chalcopyrite N$_{2}$SiZn, temperature: 300 by DFT (r2SCAN) -> largest eigenvalue of κ$_{lat}$ (r2SCAN, phonon BTE, T = 300 K) 57.88 W/(m·K), average LTC at 300 K excluding isotope scattering, from r2SCAN Boltzmann transport calculations 56.70 W/(m·K), four-phonon scattering rate of heat-carrying phonons normalized to their total rate at 300 K (Boltzmann equation, r2SCAN functional) 3.6 %, phonon MFP at 50% of cumulative κ$_{L}$ at 300 K from the Boltzmann transport equation with r2SCAN 636.2 nm, a-axis lattice thermal conductivity at 300 K (r2SCAN, phonon BTE) 52.30 W/(m·K), b-axis κ$_{l}$ at T = 300 K obtained by solving the BTE with the r²SCAN functional 52.30 W/(m·K)